formula & symmetry & system & functional & remark & calculated band-gap energy [eV] \\
\hline
Mo3S4Se2 & Cm, no. 8 & - & evGW0@PBEsol & - & 1.3 \\
Ba5In & P4/mmm, no. 123 & uniaxially strained by +1% along [100] & r2SCAN meta-GGA & - & 0.0 \\
CsRbCdFeH6 & P3m1, no. 156 & - & r2SCAN meta-GGA & - & 1.8 \\
FrCrF6 & R-3m & no spin & DFT (PBEsol) & - & 0.0 \\
GaTeS & P2_1/c, no. 14 & - & PBEsol+D3(BJ) & - & 0.0 \\
BaSn2Te3 & P-3m1, no. 164 & ordered, space group P-3m1, 17% unlike pairs & HSE06 hybrid DFT & - & 0.8 \\
InAl3AsSb3 & Pmm2 & - & HSE06 hybrid DFT & - & 1.2 \\
Ca3Cu2O5 & Immm, no. 71 & (010) plane strained biaxially by -0.5% & DFT-LDA & - & 0.0 \\
sulvanite copper niobium sulfide & P-43m, no. 215 & - & GW (G0W0@HSE06) & - & 2.9 \\
HfSn2Se6 & R-3, no. 148 & (0001) plane strained biaxially by +1% & DFT-LDA & - & 0.0 \\
PbZnSe2 & I-42d, no. 122 & - & PBE0 & - & 2.1 \\
Na3Eu3Sb2Bi & P-62m, no. 189 & - & revM06 & - & 2.2 \\
Hf3Sn2O10 & R-3m, no. 166 & - & HSE06 hybrid DFT & - & 4.0 \\
Ti4CoNi3Si4 & Pm, no. 6 & - & DFT (PBEsol) & - & 0.0 \\
TaNb7 & Immm & - & r2SCAN meta-GGA & - & 0.0 \\
Zr3Mo3Ge2Si & P-62m, no. 189 & at the lattice parameters of Zr3Ru3Ge2Si & DFT (PBEsol) & - & 0.0 \\
NiCu3O6 & Cmmm & - & HSE06 hybrid DFT & doubtful & 0.5 \\
Y3Pt3Sn & Cmcm, no. 63 & - & AM05 & - & 0.0 \\
Cd3Be2SSe4 & R3m, no. 160 & - & r2SCAN meta-GGA & - & 1.4 \\
Os6BSi2 & P-62m, no. 189 & at the lattice parameters of Fe6BSi2 & HSE06 hybrid DFT & - & 0.0 \\
NaTaO2 & P6_3/mmc, no. 194 & - & DFT-LDA & - & 1.5 \\
Ga4Al4Te3SeS4 & P3m1, no. 156 & - & DFT-LDA & - & 1.0 \\
LaTiTaO6 & P-31c, no. 163 & - & HSE06 hybrid DFT & - & 5.3 \\
Sb3AsSeS2 & Cm, no. 8 & - & rev-vdW-DF2 & - & 0.0 \\